Simulation summary

- Al₂NiPtCo₂(110) surface [P4mm, No. 99], film 3.9 angstroms in thickness: DFT-PBEsol vacuum work function 4.81 eV
- Ru₂YbP₂ [I4/mmm, No. 139], neutral antisite ruthenium on the ytterbium sublattice, 25-atom cell, chemical potentials of the pure elements: DFT-PBEsol ΔEf 4.10 eV
- Al₃ScGe₂Se₂ [I4/mmm, No. 139]: DFT-PBEsol N(E) within ~0.4 eV of EF 0.307 states/eV per atom, Voigt–Reuss–Hill shear modulus 31.08 GPa, modulus of elasticity (Hill average) 82.00 GPa, alloy formation enthalpy from the P4/mmm parent compounds Sc₂GeSe and Al₂GeSe 91.71 meV/atom, Poisson's ratio (Voigt–Reuss–Hill average) 0.319, aggregate compressional wave velocity VP 5.052 km/s
- RuMnCaSi₂(100) surface [I4̄m2, No. 119], film 7.9 angstroms in thickness: DFT (r2SCAN) mean distance to the closest neighbouring atom 2.520 angstrom, z_max − z_min of the slab's atomic positions 6.255 angstrom, shortest interatomic distance 2.354 angstrom